DFT results

DFT-r2SCAN run on amorphous-phase InGaZnO4, O atom (bonded to 1 In and 2 Ga; 3.19 Å from the defect) at an O vacancy (charge +2; the missing O was bonded to 1 In, 2 Ga and 1 Zn; nearest metals Ga at 2.2 Å, Ga at 2.2 Å, In at 2.3 Å, Zn at 2.7 Å and In at 3.3 Å) (remark: such values missed their lab check; a learned potential made the glass) finished: ¹⁷O quadrupole coupling constant (C_Q) = 5.02 MHz, asymmetry parameter η of the electric field gradient tensor = 0.20